First-principles data

According to GGA-PBEsol, a Ru$_\text{Al}$ center in cubic AlP (charge +1) has an on-site force constant of Ru (in any direction) of 18.3 eV/Å².